Computed values

a Ge dangling bond (backed by two Si and one Ge) with added OH near the interface of SiO2 on relaxed Si0.75Ge0.25(001) (0.9 Å into the Si0.75Ge0.25 from interface 1) was studied in HISS (remark: one site in one model; shallow levels aren't counted; a lower structure may be missing), where its defect charge q stable over the whole Si₀.₇₅Ge₀.₂₅ bandgap equals 0.00 e. An ordered monolayer of the carboxylic acid C11H5F17O2 (R-COOH → RCOO* + ½ H2, R = 1H,1H,2H,2H-perfluorodecyl) on bare ZrN(100) (3.18 molecules per nm², 2 per cell) was studied in optB88-vdW on rev-vdW-DF2 geometries (remark: not checked against measurements), where its reaction energy per molecule relative to the uncoated surface and gas-phase molecules (negative = favorable) equals -4.19 eV. Within DFT (r2SCAN), an O vacancy holding one H (charge 0; with one electron trapped on metals) in amorphous In-Zn-O with In:Zn = 1:5 (remark: not checked against measurements; a learned potential made the glass; such forms are almost never the stable ones; most sites may ionize in a larger cell; some sites aren't minima in HSE06; some sites have a separate and much higher structure than the next lower charge's) is found to have a second-moment width √M_2 of the whole EPR spectrum from In, Ga and H hyperfine couplings (mean value for 9 sites) of 215.6 mT, a total In, Ga and H hyperfine broadening of the ESR signal (1σ), lowest of 9 sites of 6.6 mT, a standard deviation σ of the entire electron paramagnetic resonance spectrum due to indium, gallium and hydrogen hyperfine splittings, largest of 9 sites of 640.2 mT and a 1σ variation in the total rms hyperfine broadening of the ESR spectrum by In, Ga and H nuclei over 9 sites of 213.5 mT. An O atom (bonded to 3 In and 1 Zn; 3.93 Å from the defect) at interstitial H (charge -1; as a hydroxyl; nearest metals Ga at 2.5 Å, In at 2.6 Å, In at 2.7 Å, Zn at 2.8 Å and In at 2.8 Å) in amorphous indium gallium zinc oxide with an atomic ratio of In:Ga:Zn = 3:1:1 was studied in LAK on r2SCAN geometries (remark: such values missed their lab check; a learned potential made the glass; it may ionize in a larger cell; metals trap two of the electrons, and in HSE06 such forms are almost never as stable as charge +1), where its C_Q(¹⁷O) equals 1.46 MHz. the Mo(PF₃)₆* → Mo(PF₃)₅* + PF₃* step on Si-terminated tetragonal-phase MoSi₂(112) at an I pre-coverage of 3.6 nm⁻² (supercell area of 1.65 nm²) was studied in harmonic transition-state theory on rev-vdW-DF2 (remark: this method missed its lab check on clean surfaces' barriers; the surface itself rearranges; only an estimate, as no saddle converged; may be too fast, as any rise to the separated fragments isn't counted), where its log10(k_1/s⁻¹), forward step, T = 200 °C equals -21.1, its log10(k_1/s⁻¹), forward step, T = 300 °C equals -15.6, its log10(k_1/s⁻¹), forward step, T = 400 °C equals -11.8 and its decadic logarithm of the reactive sticking coefficient at 300 °C in the absence of blocking by the layer equals -28.2. Within DFT (r2SCAN), substitutional Ge on the Ru site at the Σ3 (111)[1-10] symmetric tilt grain boundary of CsCl-type RuAl (most favorable segregation site, 1 solute per 0.62 nm²) is found to have a nearest Ru neighbor distance of the Ge solute of 2.38 Å, a nearest Al neighbor distance of the Ge solute of 2.56 Å, an atoms-in-molecules (AIM) charge of the Ge solute atom of -0.75 e and a Voronoi volume V_V of solute Ge of 13.9 Å3. Within RPBE, host Si-O bond close to the interface of an amorphous Y₂O₃ film on amorphous SiO₂ (0.7 Å into the amorphous SiO2 from interface 1, total charge 0, reaction: among the atoms of Si-O + a free H atom, a step that breaks Y-O, Y-O and Si-O and forms Y-O, Y-O, Y-O and O-H) (remark: one path at one site in one model; a more direct path may be much lower; an end point may not be fully relaxed; may include a change elsewhere in the stack; not checked against measurements) is found to have an E_a,fwd of 0.77 eV and an energy of the transition state relative to the final state of 1.39 eV. Within HSE06-D3(BJ)//r2SCAN+rVV10 with a ωB97M-V cluster correction, the reaction O-H* + W(NtBu)2(NMe2)2 → O-W(NtBu)(NHtBu)(NMe2)2* (addition across a double bond) on α-cristobalite SiO₂(101) surface with 4.9 single silanol groups/nm² (cell area 1.63 nm²) (remark: not checked against measurements) is found to have an adsorption energy E_ads of the reactant (negative = exothermic) of -1.20 eV and a reaction energy ΔE (separated reactants → product) of -1.61 eV. A Si atom (in SiH3; bonded to 3 H, and to 2 O of the surface) of the adsorbed product of the step O-H* + SiH3(NSi2H6) → O-SiH3* + disilazane on hydroxyl-covered monoclinic HfO₂(-111) with OH densities of 2.3 nm⁻² (terminal) and 2.3 nm⁻² (bridging) (surface coverage 0.76 nm⁻²) was studied in r2SCAN ΔSCF on r2SCAN+rVV10 geometries (remark: its lab check passed, but had no case like this; the product may have lower forms), where its Si 2p3/2 binding energy (referenced to the vacuum level of the adsorbate-free surface, calibrated to one measured line) equals 106.24 eV. the post-reaction complex for the gas-phase ligand metathesis WOF₄ + Ga(CH₃)₃ → WO(CH₃)F₃ + Ga(CH₃)₂F (calculated as a singlet) was studied in ωB97X-V, where its bond length d_F–Ga of the additional bond between the two reacting species equals 2.07 Å, its Mayer bond index of the additional F–Ga bond joining the two reactants equals 0.31 and its sum of Hirshfeld charges on the atoms of the first reactant equals -0.20 e. CH₄ on the CH₃-modified NiSi₂(111) slab (silicon termination, initial CH₃ surface density 5.2 per nm²) (supercell area of 1.15 nm²) was studied in rev-vdW-DF2, where its Bader charge on the adsorbate (net) equals -0.02 e, its adsorbate-induced work function change equals -0.02 eV and its upper end of the adsorbate's harmonic vibrational spectrum equals 3053 cm^-1. HfO₂ (polar orthorhombic Pca2₁) doped with Lu on 6.25% of the cation sublattice and charge-balanced by vacancies on 1.56% of O sites (+2% biaxially strained (111) film, disorder represented by a single Hf₃₀Lu₂O₆₃ SQS, concerted polarization flip, polar and spacer layers exchanging roles) was studied in DFT-PBEsol (remark: not checked against measurements), where its energy of the switched state referenced to the as-built state, dopants staying on the same sites equals 6.8 meV per formula unit and its spontaneous polarisation along c, taken as half the switched charge equals 44.0 μC/cm2. An O atom (bonded to 1 In, 1 Ga and 1 Zn; to 1 In, 1 Ga and 2 Zn without the defect; 3.47 Å from the defect) at an O vacancy with one H 4.0 Å away (charge +1; as H on metal; the missing O was bonded to 1 In and 2 Zn; the metals nearest to the vacant site are Zn at 1.8 Å, In at 2.2 Å, Zn at 2.3 Å, In at 2.8 Å and Ga at 3.1 Å) in a-InGaZnO₄ model prepared by cooling at 270 K/ps was studied in HSE06 on r2SCAN geometries (remark: such values missed their lab check; a learned potential made the glass; includes a lasting rearrangement of the glass), where its C_Q(¹⁷O) equals 4.16 MHz. A cobalt dopant on a silicon site (Co_Si) in sinoite (N₂OSi₂) (charge 0, spin 5/2, about C1 symmetry, nucleus: N with 2 Si at 1.72 Å and 1 Co at 1.81 Å, 1.81 Å from the atom with the most spin) was studied in PBEsol on HSE06 geometries, where its isotropic hyperfine parameter A_iso of ¹⁴N equals 6.33 MHz, its ¹⁴N anisotropic hyperfine constant b (A∥ = a + 2b) equals -1.92 MHz, its ¹⁴N NQCC equals -0.40 MHz and its N↑ − N↓ in the atom's Voronoi cell equals 0.442 electrons. Within r2SCAN+rVV10, the reaction O-H* + AlMe3 → O-AlMe2* + CH4 (first ligand exchange) on β-Si3N4(0001) with 6.0 OH and 6.0 NH per nm² (1.50 nm² cell) (remark: one edge is a state of the slab's back) is found to have a highest occupied level of the slab relative to the vacuum level before the reaction of -6.62 eV, an energy of the slab's lowest unoccupied state relative to the vacuum level before reaction of -1.99 eV and a highest occupied level of the slab relative to the vacuum level after the reaction and removal of any gaseous product of -6.17 eV. Within r2SCAN ΔSCF, a Ga atom (with a share of the trapped electrons; neighbours O at 1.85, 1.93 and 1.96 Å; nearest metal Ga at 2.58 Å; 1.58 Å from the defect) at an O vacancy holding one H (charge -1; as H on metal; the missing O was bonded to 2 Ga and 1 Zn; nearest metals Ga at 1.4 Å, Ga at 1.6 Å, Zn at 1.7 Å, Zn at 3.2 Å and Zn at 3.3 Å) in amorphous Ga-Zn oxide (Ga:Zn = 1:5) (remark: not checked against measurements; a learned potential made the glass; it may ionize in a larger cell; metals trap two of the electrons, and in HSE06 such forms are almost never as stable as charge +1; without the cell's charged background, about 0.2 eV higher per unit of positive charge) is found to have a Ga 2p core-level shift (CLS) from the mean Ga binding energy in the pristine film of -0.64 eV. an O vacancy near the interface of amorphous HfO2 on amorphous In2O3 (0.6 Å into the amorphous In2O3 from interface 1) was studied in TASK (remark: one site in one model; one charge is only metastable; the glass itself may hold the carrier; includes a wider rearrangement of the stack; a lower structure may be missing; the same calculation in HSE06 missed its lab check), where its ε(+2/+1) − E_VBM, a-In₂O₃ equals 2.65 eV. water-induced W–O bond scission in aqueous WO₂(OH)-OWO₂OH (a molecular model of WO₃) (hydrolysis in pure H₂O, 2 explicit waters in addition to the reactants) was studied in LC-ωPBE-D3(BJ)/SMD//B3LYP-D4 (remark: this method missed its lab check; includes the metal's uptake of water; the metal may hold too few waters; forms with a further bridge, which can be much lower, were left out), where its G(reactant complex) − G(separated reactants) at 25 °C equals -26.9 kJ/mol and its Gibbs energy ΔG of the post-reactive complex relative to the reactants at infinite separation (25 °C) equals -3.0 kJ/mol. Within DFT (r2SCAN), MgAl2O4 (space group Fd-3m) (spinel structure, in shear on (111) along [11-2], other stresses relaxed) (remark: past the first instability in r2SCAN) is found to have a true stress in shear at 52.5% strain of 23.6 GPa. Within ωB97X-D3(BJ), gaseous Ti(CH3O)2I2 is found to have an electric dipole moment of 4.48 D. Within r2SCAN + T-matrix and Boltzmann transport, an antimony dopant on a zinc site (Sb_Zn) in TeZn (1×10²⁰ cm⁻³ of defects in the +1 charge state, neglecting phonon-carrier scattering) (remark: this method missed its lab check on dopants that give free carriers) is found to have a LTC at 300 K with the defect modelled solely by its mass difference ΔM of 16.3 W m-1 K-1. A gain peak (mostly the antisymmetric N-C stretch of CH3 bonded to N) in the infrared difference spectrum (after less before, reacting groups only, field normal to the surface, 20 cm-1 line width) of the step O-H* + Hf(NMe2)4 → O-Hf(NMe2)3* + HNMe2 on AlN(10-10) surface with each top-layer Al capped by one OH and each top-layer N by one H (0.9 nm² surface cell) was studied in r2SCAN+rVV10 (remark: noisy force constants; the product may have lower forms), where its band position (harmonic approximation) equals 1172 cm^-1. Within PBEsol ΔSCF on r2SCAN+rVV10 geometries, a surface Co atom (bonded to H and 9 Co, and to O of the adsorbate; 0.1 Å above the adsorbate-free surface's top heavy atom) beside the adsorbed product of the step OMe* → H2C=O* + H* (earlier: OMe is adsorbed alone) on bare Co(0001) slab (surface coverage 1.19 nm⁻²) (remark: the product may have lower forms; about the mean of a spin-split line) is found to have a binding energy offset of the cobalt 2p3/2 photoemission peak from the substrate's own peak of -0.17 eV. A scandium dopant on a hafnium site complexed with an aluminum dopant on a zirconium site (Sc_Hf–Al_Zr) in ordered Hf₀.₅Zr₀.₅O₂ (space group Pc, #7) (polar orthorhombic phase, Hf and Zr in alternate (001) planes, charge -1, spin 1/2, about C1 symmetry, nucleus: Zr with 7 O at 2.03 to 2.31 Å, 4.72 Å from the atom with the most spin) was studied in PBEsol on HSE06 geometries (remark: this charge is never the stable one; the isotropic part is numerically unsure by about 3 MHz; the isotropic part lacks core polarization), where its isotropic hyperfine parameter a for zirconium-91 equals -2.71 MHz. the reaction AlH(CH₃)₂* → AlH(CH₃)* + CH₃* on Al/Sc-terminated Al₃Sc(111) precovered with 8.6 CH₃ per nm² (supercell area of 1.16 nm²) was studied in RPBE//rev-vdW-DF2, where its barrier height from the adsorbed reactant to the transition state equals 2.37 eV and its transition-state level on the energy profile, with the gas-phase reactant as zero equals 2.40 eV. A silicon dopant on a zirconium site complexed with a carbon dopant on an oxygen site (Si_Zr–C_O) in monoclinic O₂Zr (charge +3, spin 1/2, on the O site with 3 Zr at a mean 2.09 Å, about C1 symmetry, nucleus: O with 1 C at 1.33 Å and 2 Zr at 2.13 to 2.35 Å, 1.33 Å from the atom with the most spin) was studied in PBEsol on HSE06 geometries, where its ¹⁷O Fermi contact term equals -9.11 MHz, its anisotropic ¹⁷O hyperfine coupling constant b (A∥ = a + 2b) equals -20.2 MHz, its ¹⁷O quadrupolar coupling constant C_Q equals -6.71 MHz and its N↑ − N↓ in the atom's Voronoi cell equals 0.127 electrons. the gas-phase ion-pair formation e⁻ + MgCp(OtBu) → MgCp⁺ + OtBu⁻ + e⁻ was studied in B2GP-PLYP-D3(BJ)//ωB97X-D3(BJ) (remark: not checked against measurements), where its thermochemical threshold E_th(0 K) equals 8.97 eV. Within r2SCAN on HSE06 geometries, a scandium dopant on an aluminum site (Sc_Al) in alpha-Al₂O₃ (charge -1, spin 1/2, about C1 symmetry, nucleus: Al with 6 O at 1.84 to 2.00 Å, 2.84 Å from the atom with the most spin, mean of 2 alike) (remark: the isotropic part lacks core polarization) is found to have an isotropic ²⁷Al HFCC of 15.8 MHz and a b(²⁷Al) = (A_∥ − A_iso)/2 of 0.51 MHz. An O atom (bonded to 2 In and 1 Ga; 3.70 Å from the defect) at an O vacancy with one H 2.4 Å away (charge -1; as H on metal; the missing O was bonded to 1 In, 1 Ga and 2 Zn; the metals nearest to the vacant site are Zn at 1.5 Å, Zn at 1.6 Å, In at 2.0 Å, Ga at 3.0 Å and Ga at 3.6 Å) in amorphous indium gallium zinc oxide with an atomic ratio of In:Ga:Zn = 1:1:2 was studied in LAK on r2SCAN geometries (remark: such values missed their lab check; a learned potential made the glass; it may ionize in a larger cell; metals trap two of the electrons, and in HSE06 such forms are almost never as stable as charge +1; includes a lasting rearrangement of the glass), where its C_Q(¹⁷O) equals 4.73 MHz. Within rev-vdW-DF2, SiH₃SiH₂SiH₂ adsorbed at 1.3 iPr-amd nm⁻² precoverage on the Si-terminated CoSi₂(111) surface (1.49 nm² cell, iPr-amd: N,N'-diisopropylacetamidinate) (remark: this method missed its lab check on clean surfaces; a pose with a barely broken bond is lower; an adsorbed state may be short-lived; the clean surface was searched harder than the layer; the clean surface's cell may differ in width) is found to have an adsorption energy difference from the bare surface (positive if weaker) of 0.19 eV. The reaction AlMe2(OiPr) → AlMe(OiPr)* + Me* (dissociative adsorption) on clean anatase TiO₂(101) (cell area 1.16 nm²) was studied in r2SCAN+rVV10 (remark: charges from the smooth valence density), where its Q_Bader (gas-derived atoms, transition state) equals 0.44 e and its total atomic charge from Bader analysis of the atoms that came from the gas, products adsorbed equals 0.56 e. the gas-phase dissociative electron attachment e⁻ + SbCl2(OSiMe3) → SbCl(OSiMe3) + Cl⁻ was studied in ωB97M-V//ωB97X-D3(BJ) (remark: not checked against measurements), where its thermochemical threshold E_th(0 K) equals -0.06 eV.